hexagonal Pd3Ni13 (#187), under 2.5 GPa; SOGGA; DOS within ~0.4 eV of EF: 1.571 states/eV per atom; spin polarisation near the Fermi level: -62.91 %; largest single-site spin moment (m_max): 0.690 Bohr magnetons
tetragonal ScMn2Ga5 (#139), spin polarisation off; rev-vdW-DF2; DOS within ~0.4 eV of EF: 1.117 states/eV per atom
orthorhombic SrAu2ZnSn (#22), ordered I-4m2 structure; SG4; DOS within ~0.4 eV of EF: 0.460 states/eV per atom
monoclinic Au2GeSe3 (#8); PBEsol+D3(BJ); DOS within ~0.4 eV of EF: 0.342 states/eV per atom
cubic Cs2NaRuC6N6 (#225); DFT (r2SCAN); DOS within ~0.4 eV of EF: 0.271 states/eV per atom; spin polarisation near the Fermi level: -87.45 %; largest single-site spin moment (m_max): 0.714 Bohr magnetons
monoclinic La3GeS2 (#15); DFT (r2SCAN); DOS within ~0.4 eV of EF: 0.339 states/eV per atom; energy relative to the Immm ordering: -0.517 meV/atom
InGa6N4As3 (R3m), +0.5% biaxial strain in the (0001) plane; optPBE-vdW; DOS within ~0.4 eV of EF: 0.106 states/eV per atom
monoclinic AGSe (AgGaSe2) (#8); DFT (r2SCAN); DOS within ~0.4 eV of EF: 0.180 states/eV per atom
orthorhombic WNi2Si3 (#26); hybrid DFT (HSE06); DOS within ~0.4 eV of EF: 0.159 states/eV per atom
monoclinic VAg4 (#12); BLYP; DOS within ~0.4 eV of EF: 0.714 states/eV per atom; largest single-site spin moment (m_max): 2.322 Bohr magnetons
trigonal TiPtSe4 (#164); optB88-vdW; DOS within ~0.4 eV of EF: 0.329 states/eV per atom
orthorhombic VPdPt (#70); mBEEF; DOS within ~0.4 eV of EF: 0.726 states/eV per atom
4Ha-tantalum diselenide, shear strain of +5.4% between the [1-100] and [0001] directions; rev-vdW-DF2; DOS within ~0.4 eV of EF: 0.680 states/eV per atom; E_strain: 0.487 meV/atom; shearing stress (τ): -0.316 GPa
tetragonal MoNi5Si6 (#99); WC; DOS within ~0.4 eV of EF: 0.367 states/eV per atom
Ti3Co2Ni (C2/c), -1.5% uniaxial strain along [001]; vdW-DF; DOS within ~0.4 eV of EF: 0.735 states/eV per atom
orthorhombic Pd12Sn3Sb (#42); DFT-PBEsol; DOS within ~0.4 eV of EF: 0.442 states/eV per atom